Calculated properties

According to r2SCAN+rVV10, monoclinic BiInO4H2 [Cm, No. 8] has a compression modulus of 85 GPa.

At the r²SCAN level, orthorhombic CoYbGe2 [Cmcm, No. 63] shows a mean atomic volume of 17.5 Å^3/atom.

At the r²SCAN level, hexagonal RuCoAs (11-21) [P-62m, No. 189] shows a r2SCAN E_ads(H2O, molecular) of -0.49 eV.

At the r²SCAN level, tetragonal Nb4HfBa3O15 [P4bm, No. 100] shows a D_calc of 6.14 g/cm³, an energy above the convex hull of competing phases of 25 meV atom⁻¹ and a cohesion energy of 6.73 eV per atom.

At the r²SCAN level, cubic NiMgLa4 [F-43m, No. 216] shows a mean atomic volume of 30.4 Å^3/atom.

At the the study of doping limits (r2SCAN, against HSE06's band edges) level, orthorhombic Zn2MgO3 [Immm, No. 71] shows a p-type doping limit above the VBM of 0.52 eV and an EC − EF at the n-type doping limit of 0.18 eV.

At the r²SCAN level, tetragonal VGdO4 [I4_1/a, No. 88] shows a magnetic moment per atom of 0.00 Bohr magnetons per atom.

According to HSE06, monoclinic TaI3Br [C2/m, No. 12] has a mean atomic volume of 40.9 Å^3/atom.

According to r²SCAN, monoclinic YLi3I6 [C2, No. 5] has a D_calc of 4.20 g/cm³, an energy above the convex hull of competing phases of 31 meV atom⁻¹ and a cohesion energy of 3.10 eV per atom.

At the r2SCAN+rVV10 level, Li2HgGeTe4 [I-42m] shows a D_calc of 5.43 g/cm³, an energy above the convex hull of competing phases of 18 meV atom⁻¹ and a cohesion energy of 2.75 eV per atom.

At the r²SCAN level, triclinic BaZnPO4F [P1, No. 1] shows a mean atomic volume of 13.9 Å^3/atom.

At the r²SCAN level, orthorhombic Cr2B (011) (non-spin-polarized) shows an E_surf of 3.59 J m⁻².

According to r²SCAN, orthorhombic BOF [Pca2_1, No. 29] has a modulus of elasticity in shear of 36 GPa and an elastic modulus of 81 GPa.

At the r2SCAN+rVV10 level, rhombohedral Zr2C [R-3m, No. 166] shows an E_form of -0.73 eV per atom.

At the r²SCAN level, tetragonal NiThBN (001) [P4/nmm, No. 129] (remark: on (001), next to N and Th) shows a r2SCAN H2(g) dissociative chemisorption barrier of 0.59 eV, a r2SCAN transition-state energy for H2 dissociation of 0.59 eV and a r2SCAN energy of H2 fragments coadsorbed on neighboring sites of 0.52 eV.

According to r²SCAN, Ag7ZnGa7MoTe4S12 [P1] has a magnetic moment per atom of 0.00 Bohr magnetons per atom.

According to r²SCAN, monoclinic Au7Pd3 [C2/m, No. 12] has a modulus of elasticity in shear of 29 GPa and an elastic modulus of 83 GPa.

At the r2SCAN+rVV10 level, cubic Be4ON2 [Fd-3m, No. 227] shows a magnetic moment per atom of 0.00 Bohr magnetons per atom.

According to RPBE, tetragonal Ga3Ni8LiO16 (001) [P-4m2, No. 115] has an adsorption energy of OH calculated with the RPBE functional of 1.06 eV, an adsorption energy of OOH calculated with the RPBE functional of 3.85 eV and a RPBE adsorption energy difference (OH minus OOH) of -2.79 eV.

According to HSE06, triclinic AuSi7P16O56 [P-1, No. 2] has a calculated bandgap energy of 2.19 eV.

According to r²SCAN, tetragonal PbInPdRhBa (001) [P4/nmm, No. 129] has an E_surf of 0.82 J m⁻².

At the r²SCAN level, MgTi2B6 [P6/mmm] shows an E_form of -0.81 eV per atom.

According to r2SCAN+rVV10, tetragonal BiCu2Ba7 [P4bm, No. 100] (remark: the magnetic order is undecided) has a largest local moment of 0.14 μ_B, a volume magnetization μ0M of 0.03 T and an absolute DOS spin polarization at EF of 8 %.

At the r²SCAN level, hexagonal V3LiN4 [P6_3/mmc, No. 194] (remark: the magnetic order is undecided) shows a magnetic moment per atom of 0.00 Bohr magnetons per atom.

According to r²SCAN, monoclinic TaTi3C3Sb2 [P2_1/m, No. 11] has an E_form of -0.76 eV per atom.

At the r²SCAN level, monoclinic TaLu3O7 [P2_1/c, No. 14] shows a compression modulus of 167 GPa.

In the lab, V3O5 (P2/c) shows a density of 4.73 g/cm³. According to r2SCAN+rVV10, V3O5 [Cmcm] has a D_calc of 4.42 g/cm³, an energy above the convex hull of competing phases of 34 meV atom⁻¹, a cohesion energy of 6.32 eV per atom and a DOS at the Fermi level of 0.26 per eV per atom.

According to r2SCAN+rVV10, tetragonal CuRhMg2Sb2 (100) [I-42d, No. 122] has an E_vac − EF of 4.05 eV.

At the r2SCAN+rVV10, against HSE06's band edges level, the H interstitial in orthorhombic PbTe [Cmcm, No. 63] shows a donor energy level below the bottom of the conduction band of 0.24 eV, an acceptor level position above Ev of 0.79 eV, a depth of the defect's deepest level from the nearer band edge of 0.24 eV and a ΔE_form(H_i, q = +1) at the VBM of 0.99 eV.

At the HSE06 level, orthorhombic Si8O17 [Cmm2, No. 35] shows a calculated bandgap energy of 3.44 eV.

At the r²SCAN level, orthorhombic Hf2GeSi3 (113) [Amm2, No. 38] shows an E_surf of 1.46 J m⁻².

Experimentally, Rh (Fm-3m) has a cohesive energy of 5.76 eV per atom (heat of sublimation). At the the RPA on formation and cohesion (on r2SCAN's orbitals) level, hcp Rh [P6_3/mmc, No. 194] shows a compound formation energy from RPA total energies of 0.03 eV per atom and an atomisation energy per atom within the random phase approximation (RPA) of 5.62 eV per atom.